First-principles data

compound	system	method	remark	nuclear quadrupole coupling constant C_Q of ¹⁷O [MHz]	EFG asymmetry parameter η
am-InGaZnO$_4$	O atom (neighbours Ga at 2.02 Å (which has 5 O), In at 2.06 Å (5 O), In at 2.12 Å (5 O), Zn at 2.40 Å (5 O); 2.55 Å from the defect) at an O vacancy holding two H (charge 0; as two H on metals; the missing O was bonded to 1 In, 1 Ga and 1 Zn; nearest metals Ga at 1.8 Å, Zn at 2.2 Å, In at 2.3 Å, Zn at 2.8 Å and Ga at 3.6 Å)	HSE06 on r2SCAN geometries	such values missed their lab check; a learned potential made the glass; includes a lasting rearrangement of the glass	4.25	0.12